Computed values

Q: What does PW91 give for Ti3VO8 (space group C2/m) (remark: doubtful)?
A: The density of electronic states g(E) within roughly 0.4 eV on either side of the Fermi level is 0.282 states/eV per atom and the spin polarisation in the vicinity of the Fermi level is 87.14 %.